Computed values

Q: What does HSE give for chlorine substituting for oxygen in amorphous InGaZnO<sub>4</sub> (fourfold O site in the pristine host, with Zn at 1.97 Å and In at 2.06, 2.20 and 2.21 Å) (remark: a learned potential made the glass; not checked against measurements; one site in one model)?
A: The reaction energy for filling the oxygen vacancy with ½Cl<sub>2</sub> (charge state 0 → +1, Fermi level at the CBM, negative if favorable) is -1.08 eV and the reaction energy for filling the oxygen vacancy with ½Cl<sub>2</sub> (charge state +2 → +1, Fermi level at the CBM, negative if favorable) is -1.54 eV.